Simulation summary

Compound; System; Method; Remark; Initial-state Zn 1s core-level binding energy shift relative to the Zn average in the defect-free film [eV]; Initial-state Zn 1s core-level binding energy shift relative to the same atom in the defect-free structure [eV]
non-crystalline In-Zn oxide of metal composition In:Zn = 1:5; "Zn atom (bonded to 4 O; 3.94 Å from the defect) at an O vacancy (charge +2; the missing O was bonded to 4 Zn; nearest metals Zn at 1.9 Å, Zn at 1.9 Å, Zn at 2.1 Å, Zn at 2.3 Å and Zn at 3.4 Å)"; DFT-r2SCAN; "not checked against measurements; a learned potential made the glass; includes a lasting rearrangement of the glass; without the cell's charged background, about 0.2 eV higher per unit of positive charge; with the core hole its sign may differ"; -0.12; 0.05
amorphous Ga-Zn oxide (Ga:Zn = 1:2); "Zn atom (bonded to 4 O; 3.38 Å from the defect) at interstitial H (charge -1; as H on metal; nearest metals Ga at 1.6 Å, Zn at 2.9 Å, Zn at 3.1 Å, Ga at 3.2 Å and Zn at 3.4 Å)"; DFT-r2SCAN; "not checked against measurements; a learned potential made the glass; usually not the lowest form at this charge; without the cell's charged background, about 0.2 eV higher per unit of positive charge; with the core hole its sign may differ"; -0.32; 0.03
non-crystalline Ga-Zn oxide of metal composition Ga:Zn = 1:5; "Zn atom (with a share of the trapped electrons; neighbours O at 2.01, 2.07 and 2.16 Å; nearest metal Zn at 2.44 Å; 1.72 Å from the defect) at an O vacancy (charge 0; the missing O was bonded to 4 Zn; nearest metals Zn at 1.5 Å, Zn at 1.7 Å, Zn at 2.4 Å, Zn at 2.9 Å and Zn at 3.0 Å)"; DFT-r2SCAN; "not checked against measurements; a learned potential made the glass; includes a lasting rearrangement of the glass; with the core hole its sign may differ"; 0.38; 0.71
non-crystalline In-Zn oxide of metal composition In:Zn = 1:2; "Zn atom (with a share of the trapped electrons; neighbours O at 1.96, 2.02 and 2.06 Å; nearest metal Zn at 2.46 Å; 1.78 Å from the defect) at an O vacancy holding one H (charge -1; as H on metal; the missing O was bonded to 5 Zn; nearest metals Zn at 1.8 Å, Zn at 1.9 Å, Zn at 2.1 Å, Zn at 2.2 Å and Zn at 2.3 Å)"; DFT-r2SCAN; "not checked against measurements; a learned potential made the glass; it may ionize in a larger cell; metals trap two of the electrons, and in HSE06 such forms are almost never as stable as charge +1; without the cell's charged background, about 0.2 eV higher per unit of positive charge; with the core hole its sign may differ"; 0.70; 0.41